First-principles data

formula; space group; system; method; mobility of electrons at 900 K by AMSET along the second-best axis [cm²/(V s)]; share of polar phonons in the pure crystal's scattering of electrons at 900 K [%]; rate at which polar phonons scatter electrons in the pure crystal at 900 K [per ps]; mobility with 10¹⁹ electrons per cm³ at 900 K by AMSET [cm²/(V s)]; conductivity with 10¹⁹ electrons per cm³ at 900 K by AMSET [S/cm]; peak power factor with electrons at 900 K by AMSET along the best axis [μW/(cm K²)]
mercury(II) sulfide; Pnma, orthorhombic; temperature: 900, carriers: electrons, doping: 19; r2SCAN; 11; 95; 442.4; 8; 14; 24.2